1. NaMnAsO$_4$ (Imma, orthorhombic), element: Na: r²SCAN+U energy above the convex hull with all sodium removed 68 meV atom⁻¹
2. K2O (I4/m): HSE06 E$_{form}$ -0.91 eV/atom; vs measured: K2O (Fm-3m): formation enthalpy = -1.249 eV/atom (298 K)
3. tetragonal BaTiO$_3$: r²SCAN ρ 5.97 g/cm^3, energy relative to competing phases -39 meV atom⁻¹, cohesive energy 6.46 eV/atom; vs measured: density = 6.017 g/cm³ (theoretical (fully dense) density)
4. KB$_3$O$_5$ (Pmc2$_1$, orthorhombic): HSE06 total magnetic moment per atom 0.00 μB/atom
5. Ba$_3$SrTa$_2$O$_9$ (P$\bar{3}$m1, trigonal): r²SCAN ε$_{elec}$ from r2SCAN 4.10
6. Sr$_2$MgP$_2$ (Cmc2$_1$, orthorhombic): DD-r²SCANH with spin-orbit coupling excess of the smallest direct bandgap over the fundamental bandgap at the DD-r2SCANH level 0.23 eV
7. Na$_4$CoO$_4$ (Cmcm, orthorhombic): r²SCAN ρ 2.90 g/cm^3, cohesive energy 3.71 eV/atom; vs measured: Na4CoO4 (triclinic, P-1): density = 2.87 g/cm³ (directly measured, not X-ray density)
8. Rh$_{14}$B$_5$ (Cm, monoclinic): r²SCAN ρ 10.94 g/cm^3, energy relative to competing phases 45 meV atom⁻¹, cohesive energy 5.84 eV/atom, N(E$_F$) 1.08 per eV per atom
9. RbNaLi4Sb2 (R-3m): r²SCAN cell volume per atom 24.7 Å^3/atom
10. PbTiBr$_6$ (R$\bar{3}$, rhombohedral): r²SCAN+rVV10 ρ 4.78 g/cm^3, cohesive energy 3.28 eV/atom
11. Cd3MnSe4 (P-43m): r²SCAN largest site-resolved magnetic moment 4.32 μ_B, μ$_{0M}$ 0.00 T, ferromagnetic stabilization energy relative to the lowest competing magnetic order -8 meV per magnetic atom
12. NiRuSe4 (P21/c): r²SCAN calculated electronic band gap 0.20 eV
13. Cu$_3$Ni$_2$S$_{12}$ (P2/m, monoclinic): r²SCAN+rVV10 ρ 4.14 g/cm^3, energy relative to competing phases 28 meV atom⁻¹, cohesive energy 3.73 eV/atom, N(E$_F$) 0.38 per eV per atom
14. RbInTe$_2$ (C2/c, monoclinic): GGA-PBE ρ 4.30 g/cm^3, cohesive energy 2.68 eV/atom
15. GeVO$_4$ (I4$_1$md, tetragonal): r²SCAN+U cell volume per atom 9.6 Å^3/atom
16. RbTlPbO$_2$ (P2$_1$/c, monoclinic): HSE06 calculated direct gap E$_g$^dir 2.16 eV